First-principles data

r2SCAN ΔSCF on r2SCAN+rVV10 geometries run on silanol-terminated SiO2 (α-cristobalite, (101) face) with 4.9 single ≡Si–OH sites per nm², surface O atom (bonded to H and Si, and to Ga of the adsorbate; 0.1 Å above the adsorbate-free surface's top heavy atom) beside intact adsorbed Ga(tBu)3, surface coverage 0.61 nm⁻² (remark: its lab check passed, but had no case like this) finished: core-level O 1s binding energy (from the vacuum level of the adsorbate-free surface, calibrated to one measured line) = 538.70 eV, core-level O 1s binding-energy shift (relative to the substrate's own line) = 0.73 eV, initial-state part of the O 1s shift (relative to the substrate's own line) = 0.73 eV, final-state (screening) part of the O 1s shift (relative to the substrate's own line) = 0.00 eV
DFT-r2SCAN run on amorphous In-Zn oxide (In:Zn = 1:3), O atom (bonded to 1 In and 3 Zn; 3.33 Å from the defect) at an O vacancy with one H 3.5 Å away (charge -1; as H on metal; the missing O was bonded to 1 In and 3 Zn; the metals nearest to the vacant site are Zn at 1.5 Å, Zn at 2.0 Å, Zn at 2.1 Å, In at 2.1 Å and In at 3.5 Å) (remark: such values missed their lab check; a learned potential made the glass; it may ionize in a larger cell; metals trap two of the electrons, and in HSE06 such forms are almost never as stable as charge +1; the sign means little, as η is near 1) finished: quadrupole coupling C_Q of ¹⁷O = 2.85 MHz, field-gradient asymmetry η = 0.92
r2SCAN ΔSCF on r2SCAN+rVV10 geometries run on bare TiN(100), C atom (in CH3; bonded to 3 H, and to Ti of the surface) of the adsorbed product of the step InMe3 → InMe2* + Me*, coverage 0.86 per nm² (remark: its lab check passed, but had no case like this; the product may have lower forms) finished: core-level C 1s binding energy (from the Fermi level, calibrated to one measured line) = 282.94 eV
LAK on r2SCAN geometries run on amorphous In-Zn oxide (In:Zn = 2:1), In atom (bonded to 4 O at 2.05 to 2.12 Å), defect-free, quenched sample 8 (remark: such values missed their lab check, which had only other elements; a learned potential made the glass) finished: quadrupole coupling C_Q of ¹¹⁵In = 223 MHz
rev-vdW-DF2 run on CH2CCH2 adsorbate on NiAl(100), Al-terminated (remark: this method missed its lab check on binding energies) finished: harmonic free energy of adsorption at 10 Pa (200 °C) = -1.49 eV, harmonic free energy of adsorption at 10 Pa (300 °C) = -1.22 eV, harmonic free energy of adsorption at 10 Pa (400 °C) = -0.95 eV
r2SCAN+rVV10 run on Si2H6/h-BN (freestanding monolayer), molecular adsorption, coverage 0.74 nm⁻² (remark: not checked against measurements) finished: adsorption energy (negative if bound) = -0.28 eV
DFT-r2SCAN run on 4H-SiC (P63mc), B on C's site next to Sc on Si's site, in its lowest form at each charge (remark: not checked against measurements) finished: relaxation volume (charge -1, Fermi level at the valence band top) = 13.5 Å³, relaxation volume (charge -1, Fermi level at the conduction band bottom) = 13.2 Å³, slope of the formation energy with tensile biaxial strain in the (001) plane (charge -1, Fermi level at the valence band top) = -328 meV/%, slope of the formation energy with tensile strain under uniaxial stress along [100] (charge -1, Fermi level at the valence band top, minimum over orientations) = -181 meV/%, slope of the formation energy with tensile strain under uniaxial stress along [100] (charge -1, Fermi level at the valence band top, maximum over orientations) = -107 meV/%
HSE06 on r2SCAN geometries run on extra scandium atom in sp² amorphous BN, ground-state site in each structural model, averaged over models (remark: not checked against measurements; the glass is a bond-switching model; the guest binds to a flaw of the glass in some cells; an electronic state is unsure; charge or spin leaves the guest in some cells) finished: transition level above valence band (+2/+1) = 0.49 eV
DFT-HSE06 run on C-type Y2O3, point defect Hf(Y), charge 0, spin 1/2, on the Y site with 6 O at a mean 2.28 Å, about C1 symmetry, nucleus: Y with 6 O at 2.24 to 2.38 Å, 3.82 Å from the atom with the most spin finished: net spin on the atom (in its Voronoi cell) = 0.158 electrons, net s spin on the atom (in its PAW sphere) = 0.007 electrons, net p spin on the atom (in its PAW sphere) = 0.025 electrons, net d spin on the atom (in its PAW sphere) = 0.072 electrons, net f spin on the atom (in its PAW sphere) = 0.004 electrons
PBEsol on HSE06 geometries run on β-Si3N4, point defect Bi(Si), charge -2, spin 1/2, about Cs symmetry, nucleus: N with 2 Si at 1.67 Å and 1 Bi at 2.17 Å, 2.17 Å from the atom with the most spin finished: isotropic ¹⁴N hyperfine coupling a = -1.15 MHz, axial ¹⁴N hyperfine coupling b (A∥ = a + 2b) = 1.08 MHz, quadrupole coupling eQVzz/h of ¹⁴N = -1.38 MHz, net spin on the atom (in its Voronoi cell) = 0.019 electrons
DLPNO-CCSD(T)/CBS//B3LYP-D4 plus ωB97M-V/SMD solvation run on Si–O bond cleavage by aqueous F⁻ in the low-k organosilicate cluster model Si(CH3)(OH)2-OSiH3, 1 extra explicit H2O, etchant concentration 1 mol/L, stepwise via adduct (remark: this method missed its lab check; with so few waters the barrier may be far off) finished: Gibbs energy barrier at 25 °C (largest rise from the reactants or any minimum reached first) = 36.7 kJ/mol, log10 of the Eyring rate per bond in s⁻¹ (25 °C, 1 mol/L of etchant) = 6.4
DFT-r2SCAN run on ordered Ga0.25Al0.75P (P-43m, No. 215), point defect Te(P), alloy with ordered site occupancies finished: Bader charge of the Te atom (defect charge +1) = -1.26 e
r2SCAN+rVV10 run on As_2O≡Ga• centre near the interface of Al2O3 on cation-terminated In0.5Ga0.5As(001), 0.5 Å into the In0.5Ga0.5As from interface 1, the upper cation-terminated (001) face of In0.5Ga0.5As against Al2O3, total charge 0, reaction: Ga-H + H2O → Ga-OH + H2 (remark: one path at one site in one model; not checked against measurements) finished: forward barrier = 1.18 eV
HSE06 on r2SCAN geometries run on amorphous Ga-Zn-O with Ga:Zn = 1:5, O atom (bonded to 1 Ga and 2 Zn; 3.43 Å from the defect) at interstitial H (charge +1; as a hydroxyl; nearest metals Zn at 2.5 Å, Zn at 2.6 Å, Zn at 2.6 Å, Zn at 2.7 Å and Zn at 2.7 Å) (remark: such values missed their lab check; a learned potential made the glass; includes a lasting rearrangement of the glass) finished: quadrupole coupling C_Q of ¹⁷O = 2.60 MHz
ωB97X-D3(BJ) run on product complex of the gas-phase ligand exchange Ir(acac)(cod) + Al(CH3)2Cl → Ir(cod)Cl + Al(acac)(CH3)2, singlet; acac: acetylacetonate, cod: 1,5-cyclooctadiene finished: entropy at 298 K and 1 bar relative to the separated reactants = -203.3 J/(mol K), Ir-Al distance (additional bond between the two reactants) = 2.50 Å, Ir-Al Mayer bond order (additional bond between the two reactants) = 0.47, Ir-C distance (additional bond between the two reactants) = 2.11 Å, Ir-C Mayer bond order (additional bond between the two reactants) = 0.75, total Hirshfeld charge on the first reactant's atoms = 0.09 e
DFT-r2SCAN run on interstitial Cl in a stack of amorphous HfO2 between Ru(0001) electrodes, 1.8 Å from the electrode's outer plane at interface 1, 10.5×10¹³ per cm² (remark: one site in one model; not checked against measurements) finished: formation energy at the electrode's Fermi level (against Cl2 molecules) = -1.66 eV